Simulation summary

| compound | symmetry | system | theory | remark | electron affinity [eV] | experimental value |
|---|---|---|---|---|---|---|
| lead fluoride (PbF2) | - | (001) film, about 8 Å thick, with cadmium in place of the outermost lead | DFT (LDA) | - | 4.06 | - |
| Zr4CP4(100) surface | I4/mmm, No. 139 | film 4.6 angstroms in thickness | HSE06+D3(BJ) | - | 3.42 | - |
| ZnSe | - | (10-10) film, about 14 Å thick | DFT-PBE | - | 4.01 | - |
| Sr2MgH6(10-10) surface | P-3m1, No. 164 | film 18.7 angstroms in thickness | PBE0@PBE | - | 0.70 | - |
| sodium borohydride (NaBH4) | P4_2/nmc, No. 137 | (001) surface plane, film 11.6 angstroms in thickness | DFT-r2SCAN | - | 0.55 | - |
| silicon (Si) | - | (001) surface plane, 9.6-Å-thick slab passivated with hydrogen | DFT-HSE06 | - | 3.53 | - |
| BiSc3SeTe5 | Cm | sheet, 1 layer | PBE+D3(BJ) | doubtful | 4.22 | - |
| Ga3AlN4(11-20) surface | P3m1, No. 156 | film 8.0 angstroms in thickness | revPBE+D3(BJ) | - | 3.74 | - |
| alumina (Al2O3) | R-3, No. 148 | (11-20) surface plane, film 4.8 angstroms in thickness | HSE06@PBE | - | 3.14 | Al2O3 (amorphous): electron affinity 3 eV |
| InGaAs2 | - | (100) film, ~12 Å slab cut parallel to the {11-20} planes of the hexagonal parent structure | DFT-HSE06 | - | 3.73 | - |
| ZnGeN2 | R3m | (11-20) surface, 6.4 Å film | DFT (LDA) | - | 5.17 | - |
| Hf3S3Te2Se | - | sheet | DFT-PBE | - | 4.72 | - |
| KO3Cl phase II | R3m | (11-20) surface, 14.3 Å film | HSE06@PBE | - | 0.76 | - |
| Ba2LaSbO6(010) surface | C2/m, No. 12 | film 6.1 angstroms in thickness | PBE+D3(BJ) | - | 1.96 | - |
| antimony telluride (Sb2Te3) | - | sheet, biaxially strained in-plane by -2% | PW91 | - | 3.95 | - |
| HfZrO3Te | Pmm2, No. 25 | sheet, 2L | HSE06@PBE | doubtful | 3.79 | - |
| Cd5S2SeTe2(11-20) surface | R3m, No. 160 | film 8.7 angstroms in thickness | DFT-PBEsol | - | 4.19 | - |
| NaAgO(110) surface | F-43m, No. 216 | film 8.1 angstroms in thickness | RPBE | - | 3.15 | - |
| BNbO4 | I41/amd | (110) surface, 8.9 Å film | DFT-PBE | - | 5.22 | - |
| SnSi3(11-20) surface | R3m, No. 160 | 10.2-Å-thick slab passivated with hydrogen | DFT (LDA) | - | 3.80 | - |
| Cr2I3Br3 | - | sheet | MS2 | doubtful | 4.48 | - |
| Si5CGe4(11-20) surface | R3m, No. 160 | film 3.8 angstroms in thickness | DFT-r2SCAN | - | 4.56 | - |
| MgZn2O3(010) surface | Imm2, No. 44 | film 9.7 angstroms in thickness | DFT-PBE | - | 4.34 | - |
| stishovite (SiO2) | P42/mnm | (100) surface, 6.3 Å film | DFT-PBEsol | - | 4.14 | SiO2 (phase not stated): electron affinity 0.9 eV |